Calculated properties

Within PBEsol, Ru substituting for Co in Fe7Co [Im-3m] (1 in 4) is found to have a ΔE_sub of 0.60 eV.

Within PBE+D3(BJ), Ge1 O4 Si1(100) [Pmn2_1, #31] (5.6 Å thick) (remark: doubtful: it includes the strain energy of another functional's geometry) is found to have a specific surface energy of 1.21 J m⁻².

Within HSE06@PBE, a two-dimensional crystal of O4 Sn3 Zn1 [Amm2, #38] (2-layer stack) (remark: doubtful) is found to have an EA of 3.37 eV.

HfGeSi4N8 [P1] was studied in PET-OMat-S (machine-learned potential), where its polycrystalline transverse sound velocity equals 4.121 km s⁻¹ and its Debye temperature from elastic constants equals 616.9 K.